formula  symmetry  system  theory  remark  result
MnP-type PdGe  Pnma, #62  (001) slab, 9.5 Å film  GGA-PBE  -  nearest-neighbor distance averaged over all atoms 2.521 Å; slab thickness d between the centres of the outermost atoms 8.446 Å; shortest nearest-neighbor distance 2.501 Å
Ag5Zn8  I-43m, #217  substitutional Cd impurity at the Zn site (Cd_Zn) (12-fold site), 1 in 16  GGA-PBEsol  -  ΔE_sub 0.1 eV
CsK5Cl6  C2/m, #12  substitutional Te impurity at the Cl site (Te_Cl) (next to 6 K), 5.56% Te  mBJ  doubtful  total spin moment per cell 1 μB; largest atomic spin magnetic moment 0.488 μB
ScGe2TaO8  I-4, #82  -  GGA-PBEsol  -  lattice parameter along the a axis 4.798 Å; lattice parameter c 10.39 Å; calculated density 6.933 g/cm3; nearest-neighbor distance averaged over all atoms 1.831 Å; average nearest-neighbor distance around Ta (CN = 8) 2.109 Å